First-principles data

- InTaS2Se2 (P21/c), (001) surface, 12.7 Å film: r²SCAN (remark: doubtful: it includes the strain energy of another functional's geometry) surface energy per unit area 0.14 J m⁻²
- MoGeSi (I4mm), (110) face, slab thickness = 11.5 Å: rev-vdW-DF2 (remark: doubtful: it includes the strain energy of another functional's geometry) surface energy per unit area 2.17 J m⁻²
- C11b tungsten disilicide, (101) face, slab thickness = 12.0 Å: GGA-PBE surface energy per unit area 2.12 J m⁻²
- ThWB4 (Cmmm), (010) face, slab thickness = 14.4 Å: r²SCAN surface energy per unit area 2.33 J m⁻²
- Sc3Al2N5 (C2/m), (100) surface, 13.3 Å film: GGA-PBEsol surface energy per unit area 3.45 J m⁻²
- GaAl2SbAs2 (I-4m2), (100) face, slab thickness = 8.4 Å: r²SCAN surface energy per unit area 0.69 J m⁻²
- brookite TiO2 (Pbca), (010) surface, 13.8 Å film: WC (remark: doubtful: it includes the strain energy of another functional's geometry) surface energy per unit area 1.16 J m⁻² [lab value: TiO2 (brookite, Pbca): mean surface energy = 1 J/m² (calorimetry)]
- Cs2PtH6 (Fm-3m), (110) face, slab thickness = 9.4 Å: GGA-PBEsol surface energy per unit area 0.17 J m⁻²
- SrAuSi3 (I4mm), (100) face, slab thickness = 4.4 Å: BLYP (remark: doubtful: it includes the strain energy of another functional's geometry) surface energy per unit area 0.27 J m⁻²
- Na2ClBr (R-3m), (11-20) face, slab thickness = 11.9 Å: PBE+D4 (remark: doubtful: it includes the strain energy of another functional's geometry) surface energy per unit area 0.42 J m⁻²
- Ti2VMoN2 (Imm2), (100) surface, 4.0 Å film: PET-OMAD-S (machine-learned potential) surface energy per unit area 2.02 J m⁻²
- Co2PtAl (Pmmm), (110) face, slab thickness = 6.4 Å: GGA-PBE (remark: doubtful: it includes the strain energy of another functional's geometry) surface energy per unit area 1.66 J m⁻²
- tantala (Ta2O5) (Cmmm), (010) face, slab thickness = 13.0 Å: GGA-PBEsol surface energy per unit area 0.75 J m⁻²
- ScAlCTe (R3m), (11-20) face, slab thickness = 11.4 Å: GGA-PBEsol surface energy per unit area 0.66 J m⁻²
- SrAl2Si2 (P-3m1), (11-20) face, slab thickness = 4.2 Å: PBE+D4 (remark: doubtful: it includes the strain energy of another functional's geometry) surface energy per unit area 0.96 J m⁻²
- niccolite (nickel arsenide), (11-20) face, slab thickness = 3.6 Å: PET-OMat-S (machine-learned potential) surface energy per unit area 0.58 J m⁻²
- HfZrTiN3 (Imm2), (010) face, slab thickness = 8.9 Å: rVV10 (remark: doubtful: it includes the strain energy of another functional's geometry) surface energy per unit area 1.64 J m⁻²
- FeCoPd2 (Pmmm), (110) face, slab thickness = 8.7 Å: GGA-PBE surface energy per unit area 1.55 J m⁻²
- corundum-type indium(III) sulfide, (0001) face, slab thickness = 11.9 Å: PET-OMAD-S (machine-learned potential) surface energy per unit area 0.16 J m⁻²
- mercuric sulfate (HgSO4) (Pmn21), (100) face, slab thickness = 9.8 Å: r²SCAN surface energy per unit area 0.39 J m⁻²
- monoclinic lanthanum tantalate (P21/c), (001) face, slab thickness = 7.6 Å: r²SCAN (remark: doubtful: it includes the strain energy of another functional's geometry) surface energy per unit area 0.96 J m⁻²
- B2 TiZn (Pm-3m), (110) surface, 6.6 Å film: MACE-MPA-0 (machine-learned potential) surface energy per unit area 1.73 J m⁻²
- AgCuS (Cmcm), (010) surface, 13.5 Å film: r²SCAN (remark: doubtful: it includes the strain energy of another functional's geometry) surface energy per unit area 0.46 J m⁻²
- In2Ga2AlP5 (R3m), (11-20) face, slab thickness = 6.0 Å: r²SCAN surface energy per unit area 0.84 J m⁻²